formula  symmetry  functional  result
SrSbO3  R3  r2SCAN meta-GGA  harmonic average of the effective mass of holes over crystal directions 4.835 m0; Γ-point frequency of the computational cell's topmost phonon branch 688.2 cm-1
Y2VAsO8  I-4  vdW-DF3-opt2  Debye temperature (elastic) 530.1 K